Task: estimate the r2SCAN+rVV10 result for triethylaluminium adsorbed on methylated a-SiO$_2$ representing SiOCH, with surface densities of 2.8 nm⁻² for Si-CH$_3$ and 1.4 nm⁻² for OH (1.45 nm² of surface per supercell) (remark: not checked against measurements; one patch of a glass that a learned potential made; the slab may have a lower form).
Answer: molecular adsorption energy (negative if bound) -1.10 eV

Task: estimate the r2SCAN+rVV10 result for tetrakis(tert-butoxo)hafnium adsorbed on a full inhibitor layer of aniline (bound by aniline → C6H6N* + ½ H2; 1.9 per nm²) on bare Ru(0001) (1.57 nm² cell) (remark: not checked against measurements).
Answer: molecular adsorption energy (negative if bound) -1.32 eV